Relaxed structures from a DFT study of Ru(chd)(CO)3 adsorbed on Ru(10-15) precovered with 1.2 chd per nm²

They can include metastable forms and reference structures, such as a clean host or a free molecule. Learned potentials proposed many of the starting structures, and made any amorphous part.

A slab (C21H24O3Ru101), relaxed in rev-vdW-DF2 with the first 50 atoms held:
149
Lattice="14.2115 0 0 -6.4626 11.9131 0 0 0 32.5" pbc="T T F"
Ru 7.378 0.919 6
Ru 6.086 3.301 6
Ru 4.793 5.684 6
Ru 3.501 8.067 6
Ru 2.208 10.449 6
Ru 0.273 0.148 6.134
Ru -1.02 2.53 6.134
Ru -2.312 4.913 6.134
Ru -3.605 7.296 6.134
Ru -4.897 9.678 6.134
Ru 4.793 1.058 6.803
Ru 3.501 3.441 6.803
Ru 2.208 5.824 6.803
Ru 0.916 8.206 6.803
Ru -0.377 10.589 6.803
Ru 11.899 0.287 6.937
Ru 10.607 2.67 6.937
Ru 9.314 5.053 6.937
Ru 8.022 7.435 6.937
Ru 6.729 9.818 6.937
Ru 2.208 1.198 7.607
Ru 0.916 3.581 7.607
Ru -0.377 5.963 7.607
Ru -1.669 8.346 7.607
Ru -2.962 10.729 7.607
Ru 9.314 0.427 7.741
Ru 8.022 2.81 7.741
Ru 6.729 5.192 7.741
Ru 5.437 7.575 7.741
Ru 4.144 9.957 7.741
Ru -0.377 1.338 8.411
Ru -1.669 3.72 8.411
Ru -2.962 6.103 8.411
Ru -4.254 8.485 8.411
Ru -5.547 10.868 8.411
Ru 6.729 0.567 8.544
Ru 5.437 2.949 8.544
Ru 4.144 5.332 8.544
Ru 2.852 7.714 8.544
Ru 1.559 10.097 8.544
Ru 11.25 1.477 9.214
Ru 9.957 3.86 9.214
Ru 8.665 6.242 9.214
Ru 7.372 8.625 9.214
Ru 6.08 11.008 9.214
Ru 4.144 0.706 9.348
Ru 2.852 3.089 9.348
Ru 1.559 5.471 9.348
Ru 0.267 7.854 9.348
Ru -1.026 10.237 9.348
Ru 8.668 1.622 10.007
Ru 7.379 4.004 10.006
Ru 6.089 6.388 10.011
Ru 4.795 8.765 10.011
Ru 3.501 11.152 10.01
Ru 1.572 0.852 10.128
Ru 0.273 3.238 10.128
Ru -1.011 5.611 10.128
Ru -2.308 7.999 10.112
Ru -3.596 10.383 10.12
Ru 6.083 1.758 10.797
Ru 4.788 4.14 10.799
Ru 3.495 6.522 10.797
Ru 2.203 8.906 10.797
Ru 0.912 11.289 10.798
Ru 13.172 0.985 10.924
Ru 9.3 8.128 10.945
Ru 8.002 10.511 10.942
Ru 11.877 3.364 10.961
Ru 10.594 5.744 10.951
Ru 0.896 6.654 11.646
Ru -0.397 9.037 11.649
Ru -1.692 11.416 11.649
Ru 10.581 1.115 11.712
Ru 3.48 1.887 11.653
Ru 9.295 3.498 11.71
Ru 2.179 4.266 11.655
Ru 7.994 5.882 11.718
Ru 6.707 8.264 11.73
Ru 5.402 10.65 11.718
Ru 0.894 2.01 12.333
Ru -0.416 4.427 12.335
Ru -1.671 6.8 12.312
Ru -2.985 9.186 12.319
Ru -4.268 11.533 12.324
Ru 7.969 1.237 12.474
Ru 6.675 3.622 12.476
Ru 5.382 6.007 12.475
Ru 4.091 8.385 12.475
Ru 2.797 10.767 12.475
Ru 10.026 7.012 13.138
Ru 8.721 9.343 13.088
Ru 7.402 11.699 13.117
Ru 5.484 1.433 13.235
Ru 12.606 2.174 13.152
Ru 4.197 3.821 13.238
Ru 11.285 4.622 13.169
Ru 2.897 6.194 13.236
Ru 1.61 8.581 13.238
Ru 0.315 10.964 13.238
H 1.216 2.36 14.386
H 8.503 4.219 14.414
C 6.498 11.814 15.123
C 12.474 1.265 15.193
C -0.835 2.37 15.21
C 10.503 4.404 15.226
C -3.386 6.885 15.202
C 9.412 7.08 15.221
H 5.769 11.002 15.192
C 0.66 2.143 15.349
C -2.85 5.534 15.264
H 7.485 6.108 15.337
C 7.898 11.561 15.25
H 11.416 1.408 15.438
C 8.995 4.546 15.353
H -2.701 7.717 15.385
H 9.069 8.088 15.502
H 8.185 10.539 15.536
H 2.096 0.534 15.59
H -1.2 3.311 15.622
H 10.911 3.46 15.593
H -1.801 5.422 15.555
C 8.513 5.963 15.708
C 1.037 0.734 15.819
H 1.086 2.901 16.029
H 8.641 3.835 16.119
H 8.465 6.059 16.812
H 0.936 0.699 16.924
O -0.698 4.117 18.386
C -1.201 4.018 19.421
O 10.421 1.376 20.576
O 10.16 6.061 20.622
C 11.071 2.314 20.746
C 10.929 5.22 20.806
Ru -2.019 3.812 21.148
H 0.363 2.164 21.358
C -0.364 2.611 22.042
H 0.658 4.594 21.969
C -0.18 4.005 22.344
H 12.984 0.739 22.641
C -0.906 1.68 23.111
C -1.253 4.609 23.052
H -1.274 5.683 23.245
C 11.86 3.731 23.352
H 10.955 4.205 23.743
H -0.089 1.414 23.805
H 11.227 1.726 23.788
C 12.139 2.335 23.876
H 12.369 2.393 24.955
